Ce15B8N25 in R-3c | B3LYP | m_spin(Ce) 0.94 μ_B
CeMoO4Cl in Pc | optB88-vdW | m_spin(Ce) 0.81 μ_B | m_spin(Mo) 0.07 μ_B